First-principles data

crystal  symmetry  case  functional  theoretical Eg^dir [eV]
Al2 Ga3 N1 P4  -  (010) slab, ~8 Å thick, indexed on the ordered crystal's axes  HSE  2.361
Ga4P3Sb  I-42m  -  HSE  1.625
Mg2GeSiO6  P21/c  (010) surface, 7.6 Å film  HISS  5.518
Br5 In1 Na4(100)  I4/m, no. 87  slab thickness = 4.8 Å  DFT-LDA  2.155